compound, system, method, remark, "log10 of the net rate per site in s⁻¹, ignoring competing reactions (150 °C)", "log10 of the net rate per site in s⁻¹, ignoring competing reactions (250 °C)", "log10 of the net rate per site in s⁻¹, ignoring competing reactions (350 °C)"
amorphous SiO2 with 4.1 OH per nm², "reaction O-H* + Hf(NEtMe)4 → O-Hf(NEtMe)3* + HNEtMe (Hf(NEtMe)4 = tetrakis(ethylmethylamido)hafnium) at a full inhibitor layer of acetic acid (bound by AcOH + OH* → C2H3O2* + H2O; 3.4 per nm²), 1.45 nm² cell, gas at 10 Pa", transition-state theory on rev-vdW-DF2//r2SCAN+rVV10, "not checked against measurements; from a constrained structure, not a true saddle; one patch of a glass that a learned potential made; the slab has a lower form; with estimated vibrations", -5.4, -5.9, -6.2